First-principles data

Crystal	Case	Functional	Remark	Result
diamond cubic Si	native Si interstitial (Si(i)), total magnetic moment 0 μB for q = +2 and 1 μB for q = +1	HISS	one charge is never the lowest (negative U); such values missed their lab check	Franck-Condon photoionization energy for electron release from charge +1 1.01 eV; vertical emission energy for radiative capture of a hole by the defect in charge state +1 0.41 eV
O absorbed interstitially just beneath the CoSi2(110) surface with Co/Si termination	4.9 O/nm² adlayer (4 per cell), weakest-bound atom placed in its most stable position 2.15 to 4.3 Å beneath the surface, all others adsorbed	rev-vdW-DF2	-	vertical position of O above the clean surface's outermost atoms -2.76 Å; r(O–nearest Si) 1.70 Å; r(O–nearest Co) 1.97 Å; shortest distance from this oxygen atom to another oxygen atom of the layer 4.32 Å; Bader net atomic charge Q(O) -1.56 e
CH3CH2I adsorbed on Rh(111) precovered with 2.5 Me-amd per nm²	1.57 nm² cell, Me-amd: N,N'-dimethylacetamidinate	r2SCAN+rVV10//rev-vdW-DF2	the same calculation in rev-vdW-DF2 missed its lab check on clean surfaces; the slab's lower magnetic state isn't used; the clean surface's cell may differ in width	ΔΔE_ads vs. clean surface (positive = weaker binding) 0.32 eV
a-HfO2 (6.7 OH/nm²)	intact adsorbed thiophene, 0.84 nm⁻² coverage	r2SCAN on r2SCAN+rVV10 geometries	one small patch, and a learned potential made the glass	change in vacuum level on adsorption (after minus before) -0.05 eV